First-principles data

Calculations on Ti3Fe2Zn in P4/mmm (at 5 GPa) with GGA-PBEsol yield a DOS near EF (about ±0.2 eV) of 0.469 states/eV per atom.